Relaxed structures from a DFT study of interstitial C next to interstitial H in C (Fd-3m)

They can include metastable forms and reference structures, such as a clean host or a free molecule. Learned potentials proposed many of the starting structures, and made any amorphous part.

A periodic cell (C217H, charge +1), relaxed in HSE06:
218
Lattice="0 0 10.6793 0 -10.6793 0 10.6793 0 0" pbc="T T T"
C 3.978 -10.272 0.447
C 0.448 -10.236 0.445
C 2.225 -8.455 0.446
C 9.338 -8.461 0.435
C 0.447 -6.674 0.449
C 4.007 -6.667 0.434
C 2.223 -4.892 0.446
C 0.46 -3.105 0.447
C 3.992 -3.104 0.449
C 2.218 -1.338 0.446
C 9.358 -1.348 0.45
C 7.583 -10.298 0.464
C 5.743 -8.628 0.486
C 7.616 -6.462 0.547
C 5.768 -4.845 0.462
C 9.391 -4.837 0.46
C 7.569 -3.102 0.453
C 5.779 -1.349 0.45
C 3.113 -9.349 1.333
C 10.232 -9.345 1.337
C 1.336 -7.564 1.337
C 4.918 -7.57 1.311
C 8.439 -7.548 1.33
C 3.116 -5.785 1.337
C 10.245 -5.774 1.34
C 1.338 -4.004 1.339
C 4.884 -3.981 1.346
C 3.107 -2.222 1.339
C 6.674 -2.225 1.345
C 10.245 -2.225 1.341
C 4.887 -0.464 1.342
C 8.467 -0.475 1.35
C 1.335 -0.443 1.338
C 6.687 -9.43 1.38
C 6.673 -5.698 1.398
C 8.466 -3.977 1.351
C 2.224 -10.233 2.227
C 9.346 -10.239 2.227
C 0.444 -8.453 2.225
C 4.012 -8.457 2.217
C 7.555 -8.459 2.224
C 2.227 -6.675 2.225
C 5.796 -6.667 2.223
C 9.345 -6.667 2.228
C 0.451 -4.893 2.232
C 4.003 -4.891 2.227
C 2.224 -3.115 2.228
C 5.781 -3.104 2.237
C 9.353 -3.105 2.236
C 0.448 -1.332 2.228
C 3.998 -1.34 2.231
C 7.569 -1.347 2.239
C 5.782 -10.272 2.252
C 7.566 -4.847 2.265
C 1.335 -9.344 3.115
C 4.897 -9.349 3.117
C 8.456 -9.345 3.114
C 3.119 -7.565 3.11
C 6.674 -7.565 3.114
C 10.234 -7.562 3.115
C 1.338 -5.784 3.118
C 4.892 -5.785 3.113
C 8.455 -5.775 3.124
C 3.112 -4.004 3.117
C 6.675 -3.982 3.137
C 10.238 -4.004 3.12
C 1.336 -2.224 3.117
C 4.89 -2.222 3.122
C 8.459 -2.225 3.126
C 6.676 -0.462 3.131
C 3.112 -0.444 3.117
C 10.238 -0.445 3.118
C 0.447 -10.234 4.005
C 4.002 -10.233 4.006
C 7.565 -10.236 4.006
C 2.227 -8.454 4.002
C 5.784 -8.455 4.004
C 9.345 -8.454 4.004
C 0.446 -6.674 4.006
C 4.004 -6.675 4.003
C 7.565 -6.674 4.006
C 2.224 -4.895 4.006
C 5.784 -4.892 4.007
C 9.348 -4.893 4.01
C 0.447 -3.114 4.007
C 4.001 -3.115 4.005
C 7.565 -3.107 4.017
C 2.224 -1.334 4.005
C 5.783 -1.338 4.012
C 9.348 -1.334 4.007
C 3.115 -9.344 4.894
C 6.674 -9.345 4.893
C 10.237 -9.345 4.892
C 1.336 -7.564 4.893
C 4.893 -7.564 4.893
C 8.455 -7.565 4.895
C 3.112 -5.784 4.892
C 6.673 -5.785 4.894
C 10.235 -5.785 4.897
C 1.334 -4.005 4.895
C 4.891 -4.004 4.891
C 8.456 -4.005 4.897
C 3.112 -2.224 4.894
C 6.674 -2.222 4.892
C 10.236 -2.225 4.895
C 1.335 -0.445 4.894
C 4.892 -0.443 4.894
C 8.457 -0.446 4.891
C 2.225 -10.234 5.782
C 5.784 -10.236 5.781
C 9.348 -10.238 5.778
C 0.447 -8.455 5.782
C 4.004 -8.453 5.785
C 7.565 -8.458 5.782
C 2.224 -6.674 5.784
C 5.78 -6.674 5.782
C 9.344 -6.677 5.786
C 0.444 -4.896 5.785
C 3.998 -4.893 5.778
C 7.562 -4.892 5.781
C 2.222 -3.114 5.783
C 5.782 -3.105 5.77
C 9.346 -3.117 5.784
C 0.447 -1.336 5.783
C 4.001 -1.332 5.781
C 7.566 -1.342 5.772
C 6.671 -3.979 6.649
C 8.455 -9.358 6.664
C 1.337 -9.345 6.672
C 4.893 -9.345 6.677
C 3.115 -7.562 6.675
C 6.671 -7.569 6.671
C 10.236 -7.569 6.673
C 1.332 -5.785 6.674
C 4.889 -5.774 6.664
C 8.452 -5.786 6.676
C 3.109 -4.004 6.67
C 10.235 -4.007 6.674
C 1.334 -2.225 6.672
C 4.888 -2.225 6.664
C 8.458 -2.225 6.665
C 6.674 -0.468 6.652
C 3.112 -0.445 6.671
C 10.238 -0.447 6.67
C 7.569 -10.286 7.526
C 5.77 -4.837 7.518
C 0.451 -10.238 7.56
C 4.002 -10.239 7.562
C 2.226 -8.454 7.564
C 5.795 -8.461 7.571
C 9.353 -8.473 7.556
C 0.443 -6.677 7.565
C 4.002 -6.667 7.564
C 7.543 -6.673 7.553
C 2.219 -4.893 7.561
C 9.342 -4.894 7.567
C 0.446 -3.117 7.562
C 3.993 -3.105 7.556
C 7.567 -3.104 7.552
C 2.222 -1.334 7.561
C 5.78 -1.348 7.551
C 9.353 -1.345 7.556
C 6.665 -9.455 8.4
C 6.636 -5.679 8.386
C 4.878 -3.978 8.443
C 8.462 -3.98 8.446
C 3.103 -2.225 8.449
C 6.673 -2.226 8.446
C 4.88 -0.475 8.442
C 8.465 -0.472 8.443
C 10.245 -9.358 8.453
C 3.115 -9.345 8.453
C 1.335 -7.565 8.454
C 8.456 -7.614 8.453
C 4.899 -7.548 8.47
C 3.105 -5.775 8.454
C 10.233 -5.786 8.457
C 1.332 -4.005 8.452
C 10.243 -2.225 8.45
C 1.338 -0.446 8.451
C 5.766 -10.298 9.326
C 9.382 -10.286 9.34
C 2.223 -10.236 9.344
C 7.617 -8.709 9.292
C 0.447 -8.458 9.344
C 2.224 -6.674 9.343
C 5.682 -6.463 9.293
C 0.448 -4.892 9.346
C 3.964 -4.847 9.342
C 7.573 -4.83 9.336
C 2.213 -3.107 9.344
C 5.777 -3.102 9.34
C 9.357 -3.104 9.342
C 7.569 -1.351 9.339
C 0.457 -1.342 9.343
C 3.991 -1.347 9.34
C 4.006 -8.459 9.353
H 7.52 -6.819 9.389
C 9.355 -6.673 9.366
C 6.807 -6.898 10.102
C 8.509 -9.455 10.244
C 4.849 -9.43 10.222
C 1.336 -9.345 10.234
C 6.683 -8.188 10.226
C 3.115 -7.565 10.235
C 10.237 -7.569 10.238
C 1.335 -5.785 10.236
C 4.831 -5.699 10.236
C 3.092 -3.982 10.234
C 6.671 -3.974 10.238
C 10.26 -3.979 10.238
C 1.338 -2.222 10.235
C 4.885 -2.225 10.234
C 8.463 -2.226 10.236
C 3.099 -0.462 10.233
C 6.674 -0.48 10.235
C 10.257 -0.468 10.235
C 8.523 -5.679 10.273

A periodic cell (C217H, charge +1), relaxed in HSE06:
218
Lattice="0 0 10.6793 0 -10.6793 0 10.6793 0 0" pbc="T T T"
C 0.443 -10.235 0.441
C 4.004 -10.248 0.433
C 7.567 -10.235 0.446
C 2.223 -8.459 0.442
C 5.788 -8.459 0.44
C 9.345 -8.452 0.444
C 0.448 -6.675 0.443
C 4.008 -6.676 0.445
C 7.57 -6.664 0.433
C 2.225 -4.897 0.443
C 5.788 -4.869 0.418
C 9.35 -4.894 0.44
C 0.446 -3.116 0.441
C 4.001 -3.115 0.434
C 7.571 -3.115 0.433
C 5.785 -1.359 0.421
C 2.221 -1.337 0.439
C 9.348 -1.335 0.44
C 3.107 -9.363 1.325
C 6.665 -9.351 1.34
C 10.234 -9.344 1.333
C 1.337 -7.567 1.334
C 4.916 -7.563 1.322
C 8.458 -7.557 1.333
C 3.117 -5.784 1.336
C 10.24 -5.783 1.33
C 6.69 -5.728 1.287
C 1.334 -4.007 1.331
C 4.893 -3.994 1.321
C 8.466 -3.995 1.325
C 3.106 -2.235 1.325
C 6.68 -2.238 1.32
C 10.237 -2.224 1.33
C 4.89 -0.497 1.295
C 1.329 -0.449 1.329
C 8.457 -0.45 1.331
C 5.795 -10.345 2.169
C 2.215 -10.248 2.222
C 9.344 -10.236 2.222
C 0.445 -8.456 2.223
C 4.004 -8.505 2.222
C 7.56 -8.438 2.239
C 2.227 -6.676 2.226
C 9.354 -6.665 2.223
C 5.823 -6.569 2.155
C 0.448 -4.895 2.221
C 3.997 -4.87 2.215
C 7.581 -4.868 2.212
C 2.216 -3.115 2.219
C 5.786 -3.116 2.215
C 9.356 -3.115 2.218
C 3.994 -1.363 2.212
C 7.58 -1.365 2.211
C 0.442 -1.336 2.22
C 4.843 -9.599 3.061
C 1.333 -9.348 3.113
C 8.454 -9.349 3.122
C 3.104 -7.563 3.135
C 10.236 -7.564 3.112
C 6.777 -7.353 3.062
C 1.332 -5.782 3.115
C 4.886 -5.72 3.105
C 8.495 -5.737 3.111
C 3.102 -3.994 3.111
C 6.683 -3.992 3.109
C 10.247 -3.997 3.113
C 1.323 -2.232 3.112
C 4.89 -2.241 3.108
C 8.469 -2.237 3.109
C 3.077 -0.496 3.109
C 6.694 -0.509 3.095
C 10.236 -0.447 3.113
H 4.94 -7.709 3.158
C 5.653 -7.788 3.871
C 3.95 -10.345 4.013
C 7.61 -10.321 3.991
C 0.444 -10.236 4.004
C 5.777 -9.078 3.995
C 2.222 -8.459 4.007
C 9.344 -8.455 4.004
C 0.445 -6.675 4.005
C 3.937 -6.569 4.042
C 7.628 -6.589 4.005
C 2.2 -4.869 4.007
C 5.788 -4.864 4.007
C 9.367 -4.872 4.003
C 0.443 -3.112 4.004
C 3.997 -3.116 4.005
C 7.575 -3.115 4.003
C 2.203 -1.359 4.004
C 5.786 -1.37 4.004
C 9.361 -1.352 4.002
C 6.716 -9.518 4.934
C 3.122 -9.351 4.883
C 10.234 -9.345 4.894
C 1.333 -7.564 4.898
C 8.453 -7.557 4.882
C 10.237 -5.782 4.894
C 3.068 -5.727 4.908
C 6.692 -5.736 4.91
C 1.32 -3.995 4.896
C 4.891 -3.992 4.901
C 8.467 -3.994 4.897
C 3.101 -2.238 4.898
C 6.68 -2.239 4.898
C 10.242 -2.228 4.895
C 4.877 -0.509 4.912
C 8.482 -0.483 4.896
C 1.332 -0.447 4.893
C 4.844 -7.352 4.996
C 5.772 -10.321 5.829
C 2.227 -10.235 5.785
C 9.347 -10.239 5.781
C 0.444 -8.454 5.785
C 7.541 -8.46 5.76
C 4.02 -8.438 5.778
C 2.214 -6.664 5.788
C 9.343 -6.675 5.785
C 5.787 -6.589 5.847
C 0.442 -4.894 5.787
C 3.994 -4.868 5.8
C 7.576 -4.871 5.794
C 2.214 -3.115 5.789
C 5.785 -3.115 5.793
C 9.352 -3.112 5.788
C 3.992 -1.365 5.798
C 7.572 -1.355 5.791
C 0.445 -1.333 5.786
C 1.336 -9.343 6.673
C 4.904 -9.349 6.672
C 8.447 -9.347 6.666
C 3.114 -7.557 6.676
C 6.663 -7.557 6.671
C 10.233 -7.565 6.674
C 1.329 -5.783 6.68
C 8.457 -5.781 6.675
C 4.893 -5.737 6.714
C 3.107 -3.995 6.685
C 6.679 -3.994 6.686
C 10.235 -4.005 6.676
C 1.332 -2.223 6.676
C 4.891 -2.237 6.687
C 8.461 -2.23 6.68
C 6.677 -0.483 6.7
C 3.113 -0.449 6.676
C 10.236 -0.444 6.675
C 0.445 -10.234 7.563
C 4.003 -10.236 7.562
C 7.563 -10.239 7.565
C 2.225 -8.452 7.563
C 5.786 -8.455 7.563
C 9.34 -8.455 7.559
C 0.443 -6.674 7.566
C 4.005 -6.665 7.572
C 7.567 -6.675 7.562
C 2.221 -4.894 7.569
C 5.784 -4.872 7.586
C 9.347 -4.894 7.565
C 0.444 -3.114 7.566
C 4 -3.115 7.575
C 7.569 -3.112 7.57
C 5.784 -1.352 7.579
C 2.221 -1.335 7.566
C 9.347 -1.334 7.565
C 3.114 -9.344 8.452
C 6.676 -9.345 8.453
C 10.232 -9.344 8.451
C 1.334 -7.564 8.454
C 4.894 -7.564 8.454
C 8.455 -7.565 8.451
C 3.111 -5.783 8.459
C 6.676 -5.782 8.455
C 10.236 -5.785 8.454
C 1.333 -4.004 8.455
C 4.894 -3.997 8.465
C 8.458 -4.005 8.454
C 3.112 -2.224 8.456
C 6.676 -2.228 8.46
C 10.235 -2.224 8.454
C 1.333 -0.445 8.453
C 4.895 -0.447 8.454
C 8.457 -0.444 8.454
C 2.223 -10.235 9.34
C 5.785 -10.236 9.342
C 9.345 -10.234 9.343
C 0.444 -8.455 9.341
C 4.005 -8.456 9.343
C 7.567 -8.454 9.342
C 2.224 -6.675 9.346
C 5.786 -6.675 9.343
C 9.348 -6.674 9.34
C 0.446 -4.895 9.344
C 4.003 -4.895 9.346
C 7.569 -4.894 9.339
C 2.223 -3.116 9.344
C 5.785 -3.112 9.34
C 9.347 -3.114 9.342
C 0.445 -1.335 9.342
C 4.002 -1.336 9.34
C 7.567 -1.333 9.343
C 1.333 -9.345 10.23
C 4.895 -9.348 10.23
C 8.455 -9.343 10.234
C 3.116 -7.567 10.234
C 6.679 -7.564 10.23
C 10.236 -7.564 10.232
C 1.336 -5.786 10.234
C 4.897 -5.782 10.23
C 8.462 -5.783 10.227
C 3.113 -4.007 10.232
C 6.677 -3.995 10.218
C 10.237 -4.004 10.231
C 1.333 -2.226 10.231
C 4.894 -2.232 10.221
C 8.458 -2.223 10.229
C 3.111 -0.449 10.227
C 6.675 -0.447 10.23
C 10.235 -0.445 10.231

A periodic cell (C217H, charge -1), relaxed in HSE06:
218
Lattice="0 0 10.6793 0 -10.6793 0 10.6793 0 0" pbc="T T T"
C 4.004 -10.254 0.433
C 0.44 -10.234 0.443
C 2.226 -8.463 0.444
C 5.786 -8.458 0.447
C 9.338 -8.45 0.449
C 0.447 -6.677 0.444
C 4.01 -6.678 0.449
C 7.567 -6.663 0.437
C 2.224 -4.898 0.443
C 5.788 -4.867 0.416
C 9.349 -4.895 0.44
C 0.445 -3.115 0.441
C 4 -3.116 0.431
C 7.57 -3.115 0.433
C 5.781 -1.365 0.415
C 2.22 -1.337 0.439
C 9.344 -1.332 0.443
C 7.558 -10.23 0.455
C 3.111 -9.366 1.33
C 10.228 -9.343 1.337
C 1.338 -7.568 1.336
C 4.916 -7.563 1.332
C 8.447 -7.557 1.342
C 3.118 -5.784 1.336
C 10.239 -5.785 1.331
C 6.684 -5.722 1.285
C 1.333 -4.009 1.331
C 4.892 -3.992 1.318
C 8.466 -3.993 1.325
C 3.105 -2.238 1.323
C 6.679 -2.237 1.319
C 10.235 -2.223 1.331
C 4.892 -0.51 1.286
C 1.327 -0.449 1.33
C 8.451 -0.446 1.337
C 6.649 -9.349 1.358
C 2.214 -10.254 2.223
C 5.767 -10.346 2.167
C 9.333 -10.23 2.23
C 0.444 -8.456 2.225
C 4.014 -8.517 2.232
C 2.23 -6.678 2.228
C 9.35 -6.664 2.225
C 5.823 -6.554 2.163
C 0.447 -4.896 2.221
C 3.996 -4.866 2.215
C 7.581 -4.864 2.211
C 2.213 -3.116 2.218
C 5.785 -3.115 2.214
C 9.355 -3.115 2.219
C 3.99 -1.368 2.209
C 7.573 -1.362 2.216
C 0.439 -1.336 2.221
C 7.528 -8.427 2.269
C 4.849 -9.613 3.068
C 1.335 -9.348 3.113
C 8.434 -9.347 3.138
C 3.113 -7.563 3.135
C 10.232 -7.564 3.114
C 6.755 -7.312 3.075
C 1.332 -5.783 3.115
C 4.884 -5.712 3.103
C 8.497 -5.731 3.115
C 3.1 -3.992 3.11
C 6.683 -3.988 3.108
C 10.247 -3.997 3.113
C 1.318 -2.236 3.113
C 4.889 -2.24 3.108
C 8.469 -2.236 3.11
C 3.068 -0.51 3.11
C 6.688 -0.506 3.1
C 10.233 -0.447 3.115
H 4.961 -7.73 3.179
C 5.675 -7.798 3.894
C 3.949 -10.346 3.985
C 7.613 -10.324 4.021
C 0.444 -10.235 4.003
C 5.777 -9.104 3.996
C 2.229 -8.458 4.004
C 9.337 -8.454 4.005
C 0.445 -6.676 4.004
C 3.944 -6.554 4.042
C 7.624 -6.572 4.002
C 2.197 -4.866 4.007
C 5.788 -4.858 4.006
C 9.37 -4.869 4.002
C 0.443 -3.115 4.004
C 3.995 -3.115 4.004
C 7.576 -3.114 4.004
C 2.197 -1.365 3.999
C 5.785 -1.37 4.004
C 9.367 -1.359 4.007
C 6.711 -9.549 4.93
C 3.139 -9.349 4.868
C 10.232 -9.345 4.894
C 1.336 -7.565 4.895
C 8.443 -7.559 4.88
C 10.236 -5.783 4.894
C 3.067 -5.721 4.903
C 6.694 -5.723 4.912
C 1.32 -3.995 4.894
C 4.89 -3.988 4.901
C 8.47 -3.992 4.898
C 3.101 -2.237 4.897
C 6.68 -2.239 4.899
C 10.247 -2.232 4.894
C 4.882 -0.506 4.907
C 8.493 -0.498 4.894
C 1.334 -0.447 4.891
C 4.856 -7.312 4.973
C 7.532 -8.479 5.75
C 4.05 -8.427 5.746
C 5.803 -10.324 5.832
C 2.237 -10.23 5.776
C 9.348 -10.246 5.781
C 0.445 -8.455 5.783
C 2.218 -6.663 5.785
C 9.339 -6.677 5.782
C 5.783 -6.572 5.843
C 0.442 -4.895 5.787
C 3.993 -4.864 5.8
C 7.577 -4.866 5.795
C 2.215 -3.115 5.788
C 5.786 -3.114 5.794
C 9.355 -3.113 5.788
C 3.998 -1.362 5.792
C 7.576 -1.36 5.794
C 0.448 -1.333 5.785
C 8.443 -9.35 6.661
C 1.341 -9.343 6.669
C 4.919 -9.347 6.653
C 3.123 -7.557 6.666
C 6.661 -7.559 6.661
C 10.231 -7.566 6.672
C 1.33 -5.785 6.678
C 8.456 -5.782 6.674
C 4.896 -5.731 6.715
C 3.106 -3.993 6.684
C 6.68 -3.992 6.688
C 10.236 -4.006 6.676
C 1.333 -2.222 6.675
C 4.892 -2.236 6.687
C 8.463 -2.233 6.681
C 6.676 -0.498 6.711
C 3.118 -0.446 6.67
C 10.238 -0.444 6.675
C 0.448 -10.233 7.561
C 4.011 -10.23 7.552
C 7.562 -10.246 7.566
C 2.231 -8.45 7.557
C 5.787 -8.454 7.555
C 9.338 -8.459 7.557
C 0.443 -6.676 7.564
C 4.007 -6.664 7.569
C 7.564 -6.677 7.557
C 2.222 -4.895 7.568
C 5.784 -4.869 7.588
C 9.347 -4.896 7.565
C 0.445 -3.114 7.565
C 4 -3.115 7.574
C 7.57 -3.113 7.574
C 5.788 -1.359 7.585
C 2.224 -1.332 7.563
C 9.348 -1.334 7.566
C 3.119 -9.343 8.446
C 8.453 -7.566 8.449
C 6.675 -9.345 8.45
C 10.232 -9.345 8.45
C 1.336 -7.566 8.452
C 4.896 -7.564 8.451
C 3.113 -5.785 8.457
C 6.675 -5.783 8.454
C 10.235 -5.787 8.454
C 1.334 -4.005 8.455
C 4.895 -3.997 8.466
C 8.458 -4.006 8.455
C 3.113 -2.223 8.453
C 6.675 -2.232 8.466
C 10.236 -2.224 8.454
C 1.335 -0.443 8.451
C 4.896 -0.447 8.452
C 8.457 -0.444 8.456
C 2.225 -10.234 9.338
C 5.785 -10.235 9.341
C 9.343 -10.233 9.345
C 0.443 -8.455 9.341
C 4.006 -8.456 9.341
C 7.564 -8.455 9.343
C 2.225 -6.677 9.345
C 5.786 -6.676 9.343
C 9.346 -6.676 9.34
C 0.446 -4.896 9.343
C 4.003 -4.896 9.345
C 7.568 -4.895 9.34
C 2.223 -3.115 9.342
C 5.785 -3.115 9.34
C 9.347 -3.114 9.343
C 0.445 -1.334 9.342
C 4.002 -1.336 9.337
C 7.567 -1.333 9.346
C 1.333 -9.346 10.231
C 4.894 -9.348 10.233
C 8.45 -9.343 10.239
C 3.117 -7.568 10.235
C 6.677 -7.565 10.233
C 10.233 -7.566 10.234
C 1.336 -5.788 10.233
C 4.897 -5.783 10.23
C 8.459 -5.785 10.228
C 3.113 -4.009 10.231
C 6.676 -3.995 10.217
C 10.236 -4.005 10.232
C 1.333 -2.226 10.231
C 4.894 -2.236 10.216
C 8.457 -2.222 10.231
C 3.111 -0.449 10.225
C 6.673 -0.447 10.232
C 10.233 -0.443 10.232
